## MoO2(C2H5)I_ads on molybdenum (110)
rev-vdW-DF2 results
Mo-H bond length of the adsorbed species: 2.11 Å
C-H bond length of the adsorbed species: 1.15 Å
Mo-I bond length of the adsorbed species: 3.02 Å
longest Mo–O bond in the adsorbed species: 2.25 Å